{"compound": "V2H", "space_group": "C222", "system": "(100) in-plane biaxial strain of -1.6%", "method": "r2SCAN", "a [Å]": 3.123, "b-axis lattice constant [Å]": 4.283, "unit-cell parameter c [Å]": 4.287, "mass per unit volume [g/cm^3]": 5.959, "mean nearest-neighbour distance [Å]": 1.760, "minimum first-shell distance around V [Å]": 1.760}
{"compound": "ordered Ge0.5Sn0.5O2", "space_group": "Cmmm", "method": "PBE", "lowest ω_opt(Γ) (< 0 if imaginary) [cm⁻¹]": 120.6}
{"compound": "NbAg", "space_group": "R-3m", "method": "PBEsol", "formation energy per atom [eV per atom]": 0.27}
{"compound": "rhombohedral perovskite CsGeI3", "system": "(11-20) in-plane biaxial strain of +1%", "method": "PBEsol", "reciprocal of the direction-averaged inverse hole effective mass [m₀]": 0.159, "E_strained − E_unstrained [meV/atom]": 0.652, "average in-plane normal stress (+ tensile, − compressive) [GPa]": 0.244}